Simulation summary

With RPBE, we obtain for Zn2SeO (space group Cmmm) (remark: doubtful: it includes the strain energy of another functional's geometry) a formation energy per atom of -0.9 eV atom⁻¹.

With DFT (PBE), we obtain for BaMg2Pb2 (space group P4/nmm, tetragonal) (remark: doubtful: it includes the strain energy of another functional's geometry) a formation energy per atom of -0.4 eV atom⁻¹.

Calculations on InGaSc2O6 (space group R3, rhombohedral) with DFT (PBE) yield a formation energy per atom of -2.6 eV atom⁻¹.

Calculations on ScTaInC (space group P-6m2, hexagonal) with RPBE (remark: doubtful: it includes the strain energy of another functional's geometry) yield a formation energy per atom of -0.5 eV atom⁻¹.

Calculations on a nanosheet of BiSb3S3Te3 (space group Cm, monoclinic) (layer count 1) with PBE+D3(BJ) yield a formation energy per atom of -0.2 eV atom⁻¹.

With DFT-LDA, we obtain for Ga3AlN3P (space group Cm, monoclinic) (remark: doubtful: it includes the strain energy of another functional's geometry) a formation energy per atom of -0.7 eV atom⁻¹.

With DFT (PBEsol), we obtain for H4MnO2Br2 (space group C2/m, monoclinic) (remark: not the ground state) a formation energy per atom of -1.0 eV atom⁻¹.

Calculations on a sheet of InGaSe2 (space group P-3m1) (1 layer) with r²SCAN+rVV10 (remark: doubtful: it includes the strain energy of another functional's geometry) yield a formation energy per atom of -0.6 eV atom⁻¹.